Simulation summary

compound	symmetry	method	remark	energy of mixing from AlBN2 and AlBP2 in the P-6m2 structure [meV/atom]
Al2B2PN3	P-6m2	r2SCAN	doubtful: it includes the strain energy of another functional's geometry	1243